{"formula": "tungsten niobium boride W2NbB2", "sg": "P4/mbm", "xc": "r²SCAN", "density of states within about 0.2 eV of the Fermi level [states/eV per atom]": 0.468}
{"formula": "Ag2GaAlS4", "sg": "I-4", "xc": "GGA-PBEsol", "bulk modulus [GPa]": 74}